When a free pair of neutral lithium and zirconium atoms (energies in the center-of-mass system, collision at zero impact parameter, lowest state found) is calculated with scalar-relativistic CCSD(T) (remark: not checked against measurements), the classical turning point at 1000 eV is 0.3107 angstrom and the classical turning point at 3000 eV is 0.1783 angstrom.
We ran HSE06 ΔSCF on r2SCAN geometries on an In atom (with a share of the trapped electrons; neighbours O at 2.07, 2.17, 2.25 and 2.40 Å; nearest metal In at 2.92 Å; 3.01 Å from the defect) at interstitial H (charge -1; as a hydroxyl; nearest metals In at 2.5 Å, In at 2.7 Å, Zn at 2.7 Å, In at 2.7 Å and In at 2.9 Å) in InGaZnO4 (amorphous, low density, 5.53 g/cm³) (remark: not checked against measurements; a learned potential made the glass; metals trap two of the electrons, and in HSE06 such forms are almost never as stable as charge +1; includes a lasting rearrangement of the glass; without the cell's charged background, about 0.2 eV higher per unit of positive charge) and found that its In 3d XPS binding energy shift vs. the mean over In atoms in the defect-free film is -0.16 eV.
We ran rev-vdW-DF2 on the reaction CHCHCH* → C2H2* + CH* on Si-terminated CoSi2(111) (remark: not checked against measurements) and found that its reaction energy with each species adsorbed separately is 0.71 eV.
We ran ωB97M-V/SMD//B3LYP-D4 on the aqueous reaction of the OH⁻ ion with Ti(OH)3–OSi(OH)3 (a molecular model of titanium silicate) to cleave the Ti–O linkage (hydrolytic pathway, 1 M etchant, 3 added explicit waters) (remark: this method missed its lab check; the change with temperature is unreliable; the vibrations don't confirm a saddle; the metal has fewer neighbors than in many solids, so may react far more easily than its film; the metal may hold too few waters; ωB97M-V's barriers on metals are below measured ones; forms with a further bridge, which can be much lower, were left out) and found that its Gibbs free energy barrier at 80 °C (largest rise from the reactants or any preceding minimum) is 42.4 kJ/mol and its log10 of the Eyring rate constant per bond (s⁻¹) at 80 °C and 1 M etchant is 6.6.
We ran r2SCAN+rVV10 on the reaction BH3(g) → BH2* + H* (dissociative adsorption) at the two atoms of one dimer (bare Si and bare Si) on clean Si(001)-2×1 with a single Sn atom immediately beneath the site (2.36 nm² simulation cell) and found that its d(B–Si) at the TS (bond formed) is 1.97 angstrom, its d(H–Si) at the TS (bond formed) is 1.52 angstrom, its d(B–H) at the TS (bond cleaved) is 1.92 angstrom and its lower bound on the imaginary frequency of the transition state is 278 cm^-1.
We ran r2SCAN on the complex formed by a carbon-for-silicon substitution and a fluorine-for-oxygen substitution (C_Si–F_O) in α-quartz SiO2 (P3221) (charge state -1) (remark: such values missed their lab check) and found that its ΔE_B(O 1s) w.r.t. perfect bulk (initial-state approx., 1 atom, 1.8 Å from defect center) is -0.77 eV, its ΔE_B(O 1s) w.r.t. perfect bulk (initial-state approx., 1 atom, 2.0 Å from defect center) is -0.72 eV, its ΔE_B(O 1s) w.r.t. perfect bulk (initial-state approx., 1 atom, 2.4 Å from defect center) is -1.27 eV, its ΔE_B(O 1s) w.r.t. perfect bulk (initial-state approx., 1 atom, 2.5 Å from defect center) is -0.74 eV, its ΔE_B(O 1s) w.r.t. perfect bulk (initial-state approx., 1 atom, 2.6 Å from defect center) is -1.36 eV and its ΔE_B(O 1s) w.r.t. perfect bulk (initial-state approx., 1 atom, 2.8 Å from defect center) is -1.83 eV.
When the reaction Si-N + HF → Si-F + H-N of one molecule with one Si-N bond in non-crystalline SiBCN with 8 atom % H (represented by Si28B24N54C8H10) (at one 1.74 Å bond picked as typical, with the attacked Si bonded to 4 N, and the leaving N to 1 B and 2 Si at angles of 116° and 121° to the bond, with the molecule beside it, before it reacts) is calculated with r2SCAN+rVV10 (remark: the glass is a bond-switching model; other bonds change too), the leaving-group distance d(Si–N_lg) at the attacked Si is 1.76 angstrom, the Si···F separation of the attacked centre and the guest molecule's F is 2.48 angstrom, the distance between the attacking molecule's fluorine and the transferring hydrogen is 1.01 angstrom and the distance between the leaving N and the transferred H is 2.63 angstrom.
When the reaction NH3(g) + H* → NH2* + H2(g) (exchange with a surface group; the molecule's H atom bonds to the surface group's H atom, and the rest of the molecule stays on the surface) at a surface Al atom on otherwise clean AlN(10-10) surface (1.23 nm² simulation cell) is calculated with r2SCAN+rVV10 (remark: not checked against measurements; a higher saddle may lie on the way; the barrier may be largely the molecule's release from another site; the saddle covers only a later part of the step; the saddle may be that of another motion), the activation energy with respect to the adsorbed reactant is 1.05 eV, the TS energy vs. separated reactants is -1.05 eV, the reverse activation barrier measured from the adsorbed final state is 0.04 eV and the overall energy barrier including desorption (largest rise from any state to a later one) is 1.29 eV.
We ran rev-vdW-DF2 with HSE06 band edges on interstitial H in α-Si3N4 (P31c) (with the pure elements as reservoirs) (remark: a lower state may be missing; not checked against measurements) and found that its E_form (E_F at midgap) is 1.15 eV and its preferred defect charge q with the electron chemical potential at mid-gap is 1 e.
We ran ωB97M-V//ωB97X-D3(BJ) on gaseous TaO(OH)3 (name: trihydroxooxotantalum) (remark: not checked against measurements) and found that its vertical ionisation energy (VIE) is 11.55 eV and its IP_ad is 10.04 eV.
We ran LAK on r2SCAN geometries on an In atom (bonded to 5 O and 1 H; to 5 O without the defect; 2.00 Å from the defect) at interstitial H (charge -1; as H on metal; nearest metals In at 1.7 Å, In at 2.0 Å, In at 3.0 Å, In at 3.1 Å and In at 3.1 Å) in In2O3 in the amorphous phase (remark: such values missed their lab check, which had only other elements; a learned potential made the glass; usually not the lowest form at this charge; includes a lasting rearrangement of the glass) and found that its ¹¹⁵In quadrupolar coupling constant C_Q is 192 MHz.
We ran PBEsol on TiO2:Ge (rutile, 6 Ge_Ti in 8 f.u.) (one quasi-random cell, stress-free, space group Imm2, the ideal rutile cell's axes a ≤ b, single domain at 0 K and fixed strain) (remark: the same calculation in r2SCAN+rVV10 missed its lab check; undoped rutile TiO2 comes out much too soft) and found that its large-signal permittivity along b over ±1 MV/cm is 67.9, its P(1 MV/cm) − P(0) along b is 5.92 μC/cm² and its stored energy density at 1 MV/cm along the b axis is 2.34 J/cm³.
When an In atom (bonded to 6 O; 2.60 Å from the defect) at interstitial H (charge +1; as a hydroxyl; nearest metals In at 2.6 Å, In at 2.6 Å, In at 2.7 Å, Ga at 2.8 Å and Ga at 2.9 Å) in amorphous In-Ga-Zn oxide (In:Ga:Zn = 3:1:2) is calculated with r2SCAN (remark: such values missed their lab check, which had only other elements; a learned potential made the glass), the ¹¹⁵In quadrupolar coupling constant C_Q is 216 MHz and the η_Q is 0.53.
We ran rev-vdW-DF2 on atomic O adsorbed on Ru(0001) precovered with 2.5 acac per nm² (1.59 nm² cell, acac: acetylacetonate) (remark: this method missed its lab check on clean surfaces) and found that its formation energy referenced to gas-phase H2O and H2 is -0.57 eV.
We ran r2SCAN + T-matrix and Boltzmann transport on N on Si's site in diamond cubic Si (Fd-3m) (charge +1, no free-carrier scattering, 1e20 defects/cm³, 300 K, relaxation-time approximation) (remark: this method missed its lab check on dopants that give free carriers) and found that its frequency below which phonons contribute 50% of κ_L is 2.0 THz and its MFP below which phonons contribute 50% of the lattice thermal conductivity is 990 nm.
When As-doped 4H-SiC (P6₃mc, 1.3×10²¹ cm⁻³, 2.78% of Si sites substituted) (neutral dopant in a periodic supercell, quasi-cubic site with 4 C neighbors, undoped r2SCAN lattice parameters, 3m site symmetry, without SOC) is calculated with r2SCAN (remark: not checked against measurements; another form is close in energy, and other methods may prefer it), the E_F − E_C (rigid-band approximation, undoped host at the same electron concentration) is 0.378 eV and the electronic density of states at E_F from the undoped band structure, rigidly filled with the same number of conduction electrons is 7.7e+21 per eV per cm³.
We ran PBE0-D3(BJ)/SMD//B3LYP-D4 with 12 explicit outer waters on ligand substitution in aqueous medium according to [Zn(H3SiO4)(H2O)5]⁺ + H3SiO4⁻ → [Zn(H3SiO4)2(H2O)3] + 2 H2O (ligand, in any protonation state: silicate) (remark: the same calculation in ωB97M-V/SMD missed its lab check; the method's mean absolute error on like measurements is 2.2 log units) and found that its log10 of the stability constant at 25 °C is 4.4.
When the decomposition of surface-bound BH3 to surface-bound BH2 and H on Mo(110) with 8.9 coadsorbed Cl atoms per nm² (periodic surface cell of 1.12 square nanometres) is calculated with r2SCAN+rVV10//rev-vdW-DF2 (remark: the same calculation in rev-vdW-DF2 missed its lab check on clean surfaces' barriers; the layer rearranges into a higher form than its reference, and a lower one may exist), the intrinsic activation energy of the surface step, from the adsorbed reactant is 0.37 eV and the reverse barrier height, E_b,rev, from products at infinite separation on the surface is 0.67 eV.
We ran HSE06 on a rhodium-for-hafnium substitution (Rh_Hf) in monoclinic HfO2 (net spin moment: 3 μB for charge +2, 2 μB for charge +1) (remark: the same atoms are lower as another defect; the spin is unsure; the host also self-traps holes; from an extrapolated curve; such barriers missed their lab check, and real ones can be far lower) and found that its non-radiative hole-capture barrier by Marcus theory, starting from charge state +1 is 0.12 eV.
We ran binary-encounter-Bethe (BEB) theory on Hartree-Fock orbitals with an ωB97M-V threshold on gaseous [TaF5]2 (name: tantalum pentafluoride dimer) (remark: not checked against measurements; its ionization threshold is unsure; Hartree-Fock's electronic state may differ from DFT's) and found that its total electron impact ionisation cross-section at 500 eV is 9.69 Å² and its total electron impact ionisation cross-section at 1000 eV is 6.26 Å².
When a Ga atom (bonded to 4 O; 3.67 Å from the defect) at interstitial H (charge -1; as H on metal; nearest metals Ga at 1.6 Å, Zn at 2.4 Å, Ga at 3.0 Å, Ga at 3.2 Å and Zn at 3.3 Å) in amorphous Ga-Zn-O with Ga:Zn = 1:1 is calculated with r2SCAN (remark: such values missed their lab check; a learned potential made the glass; usually not the lowest form at this charge), the NQCC C_Q for Ga-71 is 24.6 MHz and the η_Q is 0.39.
We ran PBE0-D3(BJ)/SMD//B3LYP-D4 on the aqueous cleavage of the Si-Si bond of SiH2(SiH3)-SiH3 (a cluster model of silicon) by HF2⁻ with NH4⁺ (3 further explicit waters, etchant at 1 mol/L, its parts already together, associative path) (remark: this method missed its lab check) and found that its G(reactant complex) − G(separated reactants) at 25 °C is 26.9 kJ/mol, its relative Gibbs free energy of TS1 (Si-F bond forming and 2 H transfers, 25 °C, separated reactants set to zero) is 74.6 kJ/mol, its ΔG(separated reactants → intermediate adduct) at 25 °C is 67.0 kJ/mol, its Gibbs free energy of TS2 (Si–Si cleavage and H transfer) relative to the separated reactants at 25 °C is 104.9 kJ/mol and its Gibbs free energy change from the separated reactants to the product complex at 25 °C is -30.6 kJ/mol.
When [RuF(OH)3(H2O)2](aq) (geometry: octahedral, multiplicity: 3) is calculated with B3LYP-D4/C-PCM with no outer waters, the highest vibrational wavenumber in the harmonic approximation is 3800 cm^-1.
We ran r2SCAN on the nitrogen interstitial (N_i) in monoclinic Ga2O3 (charge -1, at a 3-fold site of O, Cs symmetry, local vibrational mode: the only one, mainly a stretch of O-N) (remark: its lab check passed, but had no case like this) and found that its isotopic shift in harmonic frequency on replacing the defect's ¹⁴N with ¹⁵N is -14.1 cm^-1 and its ¹⁶O → ¹⁸O isotope shift of the harmonic frequency for an O atom 1.43 Å from the defect N atom is -31.7 cm^-1.